Computed values

Formula & Space group & System & Functional & Remark & Result \\
\hline
grossular garnet Al$_2$Ca$_3$Si$_3$O$_{12}$ & - & Al vacancy defect & r²SCAN with HSE06 band edges & further charges may be stable & no. of unpaired e⁻ (charge -2) 1; no. of unpaired e⁻ (charge -3) 0.00 \\
cubic Zn$_3$MgSe$_4$ & P$\bar{4}$3m & N-for-Se substitution & r²SCAN with HSE06 band edges & further charges may be stable & no. of unpaired e⁻ (charge 0) 1; no. of unpaired e⁻ (charge -1) 0.00 \\
NaCa2IO6 & P21/c & Li on Ca's site & r²SCAN with HSE06 band edges & further charges may be stable & no. of unpaired e⁻ (charge 0) 1; no. of unpaired e⁻ (charge -1) 0.00 \\
triclinic Mo$_{10}$Ag$_6$O$_{33}$ & P$\bar{1}$ & Cl-for-O substitution, 2i Wyckoff site with reduced coordinates (0.04, 0.62, 0.63) & r²SCAN with HSE06 band edges & - & no. of unpaired e⁻ (charge +1) 0.00; no. of unpaired e⁻ (charge 0) 1; no. of unpaired e⁻ (charge -1) 0.00 \\